First-principles data

| Crystal | Symmetry | Method | Remark | Formation energy [eV per atom] |
|---|---|---|---|---|
| In2Al4P3As3 | #156 | HSE06 hybrid DFT | - | -0.5 |
| hafnium molybdenum nitride (Hf3MoN4) | #139 | r2SCAN meta-GGA | - | -1.5 |
| titanium tungsten carbide (TiWC2) | #160 | r2SCAN meta-GGA | - | -0.6 |
| Zr-Ta-Nb compound ZrTa3Nb4 | #123 | WC | doubtful: it includes the strain energy of another functional's geometry | 0.0 |
| yttrium copper arsenide (YCuAs) | #194 | TM | - | -0.9 |
| Y-Co-Ga compound YCoGa2 | #63 | r2SCAN meta-GGA | - | -0.5 |
| potassium sodium bismuth bromide (KNa2BiBr6) | #146 | DFT-LDA | - | -1.6 |
| tantalum titanium nitride (Ta2TiN3) | #38 | DFT-LDA | doubtful: it includes the strain energy of another functional's geometry | -1.9 |
| Ag2PbZrS2Se2 | #5 | DFT-LDA | - | -0.6 |
| Hf-Nb-Zn compound HfNbZn6 | #123 | optB88-vdW | - | -0.3 |
| titanium indium oxide (Ti3InO) | #65 | MACE-MPA-0 (machine-learned potential) | - | -1.1 |
| rubidium beryllium arsenide (RbBeAs) | #187 | PET-OMAD-S (machine-learned potential) | - | -0.3 |